DFT results

- fluorite-type CoSi<sub>2</sub>, uniaxial [111] strain of +1%: PBE DOS within ~0.2 eV of E<sub>F</sub> 0.354 states/eV per atom, mean Fermi velocity ⟨v<sub>F</sub>⟩ 7.280 10⁵ m/s, strain energy per atom 0.885 meV atom⁻¹, uniaxial stress (tension positive) 2.238 GPa
- InSb (R-3m): r²SCAN DOS within ~0.2 eV of E<sub>F</sub> 0.530 states/eV per atom, mean Fermi velocity ⟨v<sub>F</sub>⟩ 12.66 10⁵ m/s
- Zr4InAlC2 (P-6m2): r²SCAN DOS within ~0.2 eV of E<sub>F</sub> 0.282 states/eV per atom
- TaNb3N4 (P-6m2), +1.5% biaxial strain in the (0001) plane: revPBE (remark: doubtful) DOS within ~0.2 eV of E<sub>F</sub> 0.103 states/eV per atom
- TaMoC<sub>2</sub> (P-3m1): PBE DOS within ~0.2 eV of E<sub>F</sub> 0.576 states/eV per atom, mean Fermi velocity ⟨v<sub>F</sub>⟩ 3.851 10⁵ m/s, modulus of rigidity (Hill average) 190.8 GPa, Young's modulus (Voigt–Reuss–Hill average) 477.6 GPa, elastic modulus C<sub>11</sub> 515.0 GPa, elastic modulus C<sub>12</sub> 141.2 GPa
- Nb<sub>2</sub>AsP (Imm2), uniaxial [100] strain of +1%: LDA (remark: doubtful) DOS within ~0.2 eV of E<sub>F</sub> 0.184 states/eV per atom
- Ni6BSi2 (P-62m), +2.25% shear strain between [1-100] and [11-20]: PBE DOS within ~0.2 eV of E<sub>F</sub> 0.440 states/eV per atom, strain energy per atom 1.372 meV atom⁻¹, shear component of the stress tensor 1.878 GPa
- alpha-WP<sub>2</sub>, uniaxial [010] strain of +0.8%: rev-vdW-DF2 DOS within ~0.2 eV of E<sub>F</sub> 0.313 states/eV per atom, strain energy per atom 0.817 meV atom⁻¹, uniaxial stress (tension positive) 2.087 GPa
- LaMoGe<sub>3</sub> (P6<sub>3</sub>/mmc), using the LaCrGe<sub>3</sub> cell parameters: PBEsol DOS within ~0.2 eV of E<sub>F</sub> 0.376 states/eV per atom
- Bi2Te3-type In<sub>2</sub>Te<sub>3</sub>, using the Sb<sub>2</sub>Te<sub>3</sub> cell parameters: LDA DOS within ~0.2 eV of E<sub>F</sub> 0.362 states/eV per atom
- TiNiSi<sub>4</sub> (Amm2), at 7.5 GPa: LDA (remark: doubtful: the average over energy may be far from the value at the Fermi level itself, and can even change the other way) DOS within ~0.2 eV of E<sub>F</sub> 0.551 states/eV per atom
- PbSiGe (Cm), using the SnSiGe cell parameters: r²SCAN+SOC DOS within ~0.2 eV of E<sub>F</sub> 0.063 states/eV per atom
- Pt<sub>5</sub>RuGe<sub>2</sub>Si (Pm), -2% isotropic strain within the (100) plane: r²SCAN DOS within ~0.2 eV of E<sub>F</sub> 0.537 states/eV per atom
- hcp Ru: r²SCAN DOS within ~0.2 eV of E<sub>F</sub> 0.798 states/eV per atom, mean Fermi velocity ⟨v<sub>F</sub>⟩ 6.642 10⁵ m/s, ΔE vs. FCC -117.0 meV atom⁻¹
- Ru<sub>2</sub>FeNi (C2/m): PW91 DOS within ~0.2 eV of E<sub>F</sub> 1.119 states/eV per atom, mean Fermi velocity ⟨v<sub>F</sub>⟩ 3.622 10⁵ m/s, near-E<sub>F</sub> spin polarization -3.62 %, largest atomic spin magnetic moment 2.335 μB
- TaNb3C2N2 (Pmm2), -2.25% biaxial strain in the (100) plane: PBE (remark: doubtful: the k-mesh, or the interpolation on it, may be too coarse) DOS within ~0.2 eV of E<sub>F</sub> 0.440 states/eV per atom
- TiPtTe4 (P2/m): r²SCAN DOS within ~0.2 eV of E<sub>F</sub> 0.449 states/eV per atom, near-E<sub>F</sub> spin polarization 39.50 %, largest atomic spin magnetic moment 0.249 μB
- NbMoSe<sub>4</sub> (P-6m2), (0001) in-plane biaxial strain of +1.5%, no out-of-plane cell relaxation: rev-vdW-DF2 DOS within ~0.2 eV of E<sub>F</sub> 0.486 states/eV per atom, strain energy per atom 5.352 meV atom⁻¹, mean in-plane stress σ<sub>∥</sub> (positive = tensile) 2.857 GPa
- AlC<sub>2</sub> (P6/mmm), using the AlB<sub>2</sub> cell parameters: PBE DOS within ~0.2 eV of E<sub>F</sub> 0.436 states/eV per atom, mean Fermi velocity ⟨v<sub>F</sub>⟩ 8.329 10⁵ m/s, direction-averaged Drude plasma frequency 11.74 eV, in-plane Drude plasma frequency 13.04 eV, intraband plasma energy for polarisation parallel to the c axis 8.562 eV, orientationally averaged ρλ figure of merit 3.857 10⁻¹⁶ Ω m²
- WRuIr<sub>2</sub> (Pmm2), uniaxial [001] strain of -1%: PBE DOS within ~0.2 eV of E<sub>F</sub> 0.623 states/eV per atom, mean Fermi velocity ⟨v<sub>F</sub>⟩ 4.809 10⁵ m/s, strain energy per atom 2.382 meV atom⁻¹, uniaxial stress (tension positive) -5.271 GPa
- ScNi<sub>5</sub> (P6/mmm), uniaxial [0001] strain of -1.6%: PBE DOS within ~0.2 eV of E<sub>F</sub> 0.984 states/eV per atom, near-E<sub>F</sub> spin polarization -27.04 %, largest atomic spin magnetic moment 0.398 μB, strain energy per atom 3.143 meV atom⁻¹, uniaxial stress (tension positive) -4.641 GPa
- ZrTiCu<sub>2</sub> (Amm2), +0.8% isotropic strain within the (100) plane: optB86b-vdW DOS within ~0.2 eV of E<sub>F</sub> 1.167 states/eV per atom, mean Fermi velocity ⟨v<sub>F</sub>⟩ 1.922 10⁵ m/s
- Mn2FeCo (P4mm), -0.75% biaxial strain in the (110) plane: PW91 DOS within ~0.2 eV of E<sub>F</sub> 0.979 states/eV per atom, mean Fermi velocity ⟨v<sub>F</sub>⟩ 1.882 10⁵ m/s, near-E<sub>F</sub> spin polarization 55.30 %, largest atomic spin magnetic moment 2.585 μB
- CdGeN<sub>2</sub> (P3m1): PBEsol DOS within ~0.2 eV of E<sub>F</sub> 0.117 states/eV per atom